Benchmark for HfMn (Fd-3m)

Lattice constant a
- calculated, PBEsol: 11.44 Å
- lab: 11.812 Å (Ti2Ni type)